formula  space group  method  theoretical band-gap energy [eV]
HfBaSi₃S₉  P6̄c2  HSE06 hybrid DFT  2.5
In₂C₃N₆  R3̄c  HSE06 hybrid DFT  3.4